DFT results

compound  space group  functional  calculated band gap [eV]
Ta$_2$Hf$_4$CsN$_9$  P$\bar{1}$, no. 2  DFT (r2SCAN)  2.84